r2SCAN run on triclinic LiScCl3 (space group P-1, triclinic) (remark: the magnetic order is undecided) finished: magnetic moment = 0.00 μB/atom
HSE06 run on orthorhombic CsMnSbSe3 (space group Cmc21, orthorhombic) finished: calculated least direct gap = 1.27 eV
r2SCAN run on orthorhombic Sr2HgS3 (space group Cmcm, orthorhombic) finished: formation energy = -1.70 eV/atom
r2SCAN+U run on Mg2SnVO6 (space group P1) finished: formation energy = -2.54 eV/atom